{"compound": "FeCu3", "space_group": "P4/mmm", "method": "r²SCAN+rVV10", "remark": "doubtful: it includes the strain energy of another functional's geometry", "E_f [eV atom⁻¹]": 0.18}